[DFT-PBEsol] β-Ta (P42/mnm): density of states within about 0.4 eV of the Fermi level = 0.874 states/eV per atom